DFT results

| compound | symmetry | case | functional | remark | enthalpy of formation [eV atom⁻¹] |
|---|---|---|---|---|---|
| Li$_3$Mn$_2$CoO$_6$ | P1 | - | PBE+U | - | -2.0 |
| Ba$_3$ZrTi$_2$O$_9$ | Amm2 | - | MACE-MPA-0+D3(BJ) (machine-learned potential) | - | -3.4 |
| Zr5CN4 | R-3m | - | rSCAN | doubtful: it includes the strain energy of another functional's geometry | -1.8 |
| La$_2$CrVO$_6$ | R$\bar{3}$ | - | GGA-PBEsol | not the ground state | -2.9 |
| WTa$_5$Cr$_2$N$_8$ | C2/m | - | GGA-PBEsol | - | -0.9 |
| Hf2Zr2C3N | R3m | - | GGA-PBEsol | - | -1.3 |
| ordered Ge$_{0.75}$Si$_{0.25}$ | P$\bar{4}$m2 | - | LDA+SOC | doubtful: it includes the strain energy of another functional's geometry | 0.0 |
| PbSn$_4$Se$_5$ | I4/mmm | - | GGA-PBEsol | - | -0.5 |
| W$_2$TaGeSi$_5$ | Cm | - | GGA-PBE | - | -0.3 |
| AuFeOS | R3m | - | rev-vdW-DF2 | - | -0.5 |
| ZrTi$_6$PtSi$_8$ | Pm | - | LDA | doubtful: it includes the strain energy of another functional's geometry | -0.8 |
| LaY2ScO6 | P3m1 | - | LAK | doubtful: it includes the strain energy of another functional's geometry | -3.8 |
| BaLaAlO$_4$ | I4mm | - | GGA-PBEsol | - | -3.2 |
| ordered Ge$_{0.5}$Sn$_{0.5}$O | P4mm | - | LDA | - | -1.4 |
| Hf$_4$Al$_2$CN | P$\bar{3}$m1 | - | MS2 | doubtful: it includes the strain energy of another functional's geometry | -0.9 |
| Hf$_2$TaC$_3$ | P$\bar{3}$m1 | - | LDA | - | -0.9 |
| MgSiAs$_2$O$_8$ | Amm2 | - | r²SCAN | - | -1.8 |
| ordered Zr$_{0.5}$Ti$_{0.5}$N | P$\bar{6}$m2 | input structure in space group P3m1 | WC | doubtful: it includes the strain energy of another functional's geometry | -1.8 |
| Mn$_3$Co$_2$Ni | P$\bar{3}$m1 | - | vdW-DF-cx | doubtful: it includes the strain energy of another functional's geometry | 0.1 |
| NbWS$_3$Te | P3m1 | - | PBE+D3(BJ) | - | -0.8 |
| ordered Sc$_{0.2}$Ga$_{0.4}$Al$_{0.4}$N | C2/m | - | PET-OMat-S (machine-learned potential) | - | -0.9 |
| ordered Ge$_{0.5}$Si$_{0.5}$O$_2$ | P6$_3$mc | - | LDA | doubtful: it includes the strain energy of another functional's geometry | -2.5 |
| Ru5Ir | P-6m2 | - | GGA-PBE | doubtful: it includes the strain energy of another functional's geometry | 0.0 |
| In$_2$PdSn | P3m1 | - | SevenNet-l3i5 (machine-learned potential) | - | -0.2 |